compound  method  interface energy [J/m²]
Ti3Pd5 on GaAs(001)  DFT (r2SCAN)  0.47
Ti3Pt on diamond(001)  DFT (r2SCAN)  3.15